InBi [Immm] | PBEsol | a-axis length: 3.370 Å | b lattice parameter: 5.549 Å | c-axis length: 6.201 Å | crystallographic density Dx: 9.271 g cm⁻³ | avg. NN distance rNN: 3.101 Å | smallest interatomic separation: 3.101 Å
LaCd, (110) film, about 11 Å thick, with Hg for the outermost Cd | PBEsol | average DOS within approximately ±0.2 eV of the Fermi level: 1.124 states/eV per atom
Te₂GeO₆ [No. 14], (010) surface plane, 10.3 Å film | HSE06@PBE | electron affinity χ: 3.87 eV
TaWMo, thin film exposing the (010) face, about 14 Å thick (on the ordered crystal's own axes) | PBEsol | average DOS within approximately ±0.2 eV of the Fermi level: 0.652 states/eV per atom
L11 NiCu, (101̄0) surface plane, 5.0 Å film | PW91 | magnetic moment per atom: 0.19 μB per atom
Cu3Au-type MnNi₃, (111) surface plane, 4.1 Å film | PBE | surface formation energy: 1.95 J/m²
PbCdSe₂ [No. 166], (112̄0) surface plane, 8.3 Å film | PBEsol | avg. NN distance rNN: 2.674 Å | film thickness (nucleus to nucleus): 6.896 Å | smallest interatomic separation: 2.603 Å
Co2NiSi6 [P-3m1], (11-20) surface, 5.7 Å film | rev-vdW-DF2 | electron work function: 5.03 eV
AuCuSn₂ [No. 156], Li on the Cu site (Li_Cu) (site 3 of 3), 1 in 9 | r2SCAN | average DOS within approximately ±0.4 eV of the Fermi level: 0.307 states/eV per atom
SnSiO4 [C2] | PBE (remark: doubtful: it includes the strain energy of another functional's geometry) | formation energy: -2.03 eV atom⁻¹
Al₄B₄N₄As₃P [No. 187] | r2SCAN+rVV10 (remark: doubtful: it includes the strain energy of another functional's geometry) | ΔE_mix vs. P6̄m2 AlBNAs and P6̄m2 AlBNP: -3.359 meV/atom
Cd₃CoSeS₃ [No. 38] | optB88-vdW | calculated bandgap: 0.18 eV
Si₂CGe [No. 156], (112̄0) surface plane, 6.8 Å film | PBEsol | VBM depth below vacuum: 4.48 eV
GeCrTe₃, Ga on the Cr site (Ga_Cr) in a sheet, 1 in 6 | PBE | VBM depth below vacuum: 4.96 eV
1T-HfSe₂, freestanding sheet, 4 layers | LDA | VBM depth below vacuum: 5.53 eV
Cs6O2ICl [P-6m2] | PBE | direction-averaged optical dielectric constant: 3.260 | directionally averaged long-wavelength refractive index: 1.806
SnGe₂Si₃N₈ [No. 5], neutral vacancy on the Si sublattice (V_Si) (site 2 of 2), 28-atom cell | r2SCAN | mean outward relaxation of the nearest neighbours around the defect: 0.123 Å | largest displacement magnitude among host-lattice atoms: 0.300 Å
beta-Ge3N4 [P63/m], (0001) surface, 4.6 Å film | PBE | calculated bandgap: 0.41 eV
InGaSeTe [No. 160], freestanding sheet, 4 layers | LDA | cleavage energy: 0.19 J/m²
SiGe [Cm], In substituting for Si (site 4 of 5), 1 in 15 | rSCAN (remark: doubtful: it includes the strain energy of another functional's geometry) | substitutional energy: 0.87 eV
AlIn₃AsSb₃ [No. 160] | PET-OMat-S (machine-learned potential) | Hill-averaged shear modulus GH: 21.81 GPa | Young's modulus E in the Hill approximation: 55.80 GPa | ω_max(Γ) of the simulation cell: 289.1 cm-1 | ΔE_mix vs. P4̄3m In₄AsSb₃ and P4̄3m Al₄AsSb₃: 7.918 meV/atom | Poisson's ratio νH in the Hill approximation: 0.279 | Vickers hardness (empirical model): 3.294 GPa
Ga₅AlSb₂As₄ [No. 1] | r2SCAN | crystallographic density Dx: 5.145 g cm⁻³ | avg. NN distance rNN: 2.492 Å | a-axis length: 5.828 Å | b lattice parameter: 5.832 Å | c-axis length: 9.197 Å | mean bond length at the Sb site for 4-fold coordination: 2.621 Å
Ta₃VSe₈ [No. 12] | PBE+D3(BJ) | average DOS within approximately ±0.4 eV of the Fermi level: 0.433 states/eV per atom
Al₂AsPO₈ [No. 82] | MACE-MPA-0+D3(BJ) (machine-learned potential) | bulk modulus B: 19 GPa